Simulation summary

Q: What does r2SCAN give for BaAl2Si2O8 (C2/c)?
A: The shear modulus G is 38 GPa and the modulus of elasticity in tension is 101 GPa.
In experiments on it, the Young's modulus is 100 GPa (celsian, 298 K, flexure modulus).

Q: What does r2SCAN give for Sr3TiO5 (I4/mcm)?
A: The shear modulus G is 48 GPa and the modulus of elasticity in tension is 121 GPa.

Q: What does r2SCAN+rVV10 give for defect chalcopyrite CdIn2Te4?
A: The shear modulus G is 15 GPa and the modulus of elasticity in tension is 38 GPa.

Q: What does r2SCAN+rVV10 give for AuGa15Se40 (P1)?
A: The shear modulus G is 13 GPa and the modulus of elasticity in tension is 32 GPa.

Task: estimate the r2SCAN result for Ti4RuHg (P4/mmm).
Answer: shear modulus G 66 GPa and modulus of elasticity in tension 169 GPa

Task: estimate the r2SCAN result for Li2BaTe2 (I4/mmm).
Answer: shear modulus G 17 GPa and modulus of elasticity in tension 44 GPa

Task: estimate the r2SCAN result for Sc2SCl2 (R-3m).
Answer: shear modulus G 11 GPa and modulus of elasticity in tension 29 GPa

Task: estimate the PBEsol result for Y3Au (Pnma).
Answer: shear modulus G 24 GPa and modulus of elasticity in tension 62 GPa

Task: estimate the r2SCAN+rVV10 result for Pr2Au5Zn5 (Cmmm).
Answer: shear modulus G 41 GPa and modulus of elasticity in tension 110 GPa

Q: What does r2SCAN give for Heusler Co2NbSn?
A: The shear modulus G is 85 GPa and the modulus of elasticity in tension is 222 GPa.

Task: estimate the r2SCAN result for TaSn2 (Fddd).
Answer: shear modulus G 53 GPa and modulus of elasticity in tension 137 GPa

Q: What does r2SCAN give for Li3Ag2 (P4/mmm)?
A: The shear modulus G is 10 GPa and the modulus of elasticity in tension is 26 GPa.

Q: What does r2SCAN give for Ca3Al2O6 (P1)?
A: The shear modulus G is 32 GPa and the modulus of elasticity in tension is 84 GPa.
Measurements on Ca3Al2O6 (Pa-3) find a Young's modulus of 145 GPa.

Task: estimate the r2SCAN+rVV10 result for anti-Th3P4-type La4Sb3.
Answer: shear modulus G 30 GPa and modulus of elasticity in tension 78 GPa

Q: What does PBEsol give for Co7Ni2 (P-31m)?
A: The shear modulus G is 117 GPa and the modulus of elasticity in tension is 302 GPa.

Q: What does r2SCAN give for Hf15WO32 (Cm)?
A: The shear modulus G is 103 GPa and the modulus of elasticity in tension is 269 GPa.